DFT results

| Compound | Space group | Case | Functional | Calculated minimum direct band gap [eV] |
|---|---|---|---|---|
| SnSr₃S₄ | #25 | at 6 gigapascals | DFT (LDA) | 0.349 |